orthorhombic FeErC<sub>2</sub> [Amm2] by HSE03 => net moment 1.32 μB/atom